LaInS3 (space group P21/m) by DFT-HSE06 → calculated smallest valence-to-conduction band separation at the same k-point 2.35 eV, calculated band gap including spin-orbit coupling 2.00 eV
monoclinic potassium protactinium vanadium selenide K3PaV2Se6 (space group C2/m) by DFT-HSE06 → calculated smallest valence-to-conduction band separation at the same k-point 2.27 eV, calculated band gap including spin-orbit coupling 2.12 eV
triclinic C15H8Cl4N2O (space group P-1) by DFT-HSE06 → calculated smallest valence-to-conduction band separation at the same k-point 3.34 eV, calculated band gap including spin-orbit coupling 3.31 eV
K2Tl2Se2S (space group C2/m) by DFT-HSE06 → calculated smallest valence-to-conduction band separation at the same k-point 0.59 eV, calculated band gap including spin-orbit coupling 0.43 eV, calculated smallest direct gap including spin–orbit coupling (SOC) 0.57 eV